a (11-20)-oriented Be3ZnS2Se2 surface in R3m (3.6 Å film) was studied in PBEsol, where its mean nearest-neighbour distance equals 2.085 Å, its distance between the top and bottom atomic planes of the slab equals 2.694 Å and its minimum atomic pair distance r_min equals 1.995 Å.
Within PET-MAD-S 1.6 (machine-learned potential), Cu2InGaSe4 in I-42m is found to have a Voigt–Reuss–Hill shear modulus of 24.37 GPa, a Young's modulus E in the Hill approximation of 64.59 GPa, a ΔH_mix relative to CuInSe2 (P-4m2) and CuGaSe2 (P-4m2) of -3.149 meV atom⁻¹, a Poisson's ratio from the Hill-averaged bulk and shear moduli of 0.326, a polycrystalline longitudinal sound velocity of 4.092 km/s and a transverse wave speed cT in a polycrystalline solid of 2.081 km/s.
Within PBEsol, a (001) film of Si2C3 (about 8 Å thick, with Sn for the outermost Si) is found to have a work function Φ of 3.95 eV.
Within PET-OMAD-S (machine-learned potential), PbSnO2 in R3m is found to have a V/N of 18.1 Å³ per atom.